- Al(C₂H₅)₃ adsorbed on an aluminum-terminated Al₃Ta(110) slab precovered with 5.0 iodine atoms per nm², surface cell area 1.4 nm²: rev-vdW-DF2 (remark: an adsorbed state may be short-lived) net atoms-in-molecules (AIM) charge of the adsorbate -0.05 e, ΔΦ (after minus before adsorption) 0.21 eV, harmonic ν_max of the adsorbate 2983 cm⁻¹